Hf₀.₅Zr₀.₅O₂ (polar orthorhombic Pca2₁) doped with Cd on 3.12% of the cation sublattice and charge-balanced by vacancies on 1.56% of O sites, cell and ions relaxed to zero stress, single Zr₁₆Hf₁₅CdO₆₃ SQS cell, single-domain state, 1 along the long axis, 3 along P measured from the fluorite phase / GGA-PBEsol (remark: not checked against measurements) / elastic tensor component C44: 80 GPa / elastic tensor component C55: 81 GPa / elastic tensor component C66: 115 GPa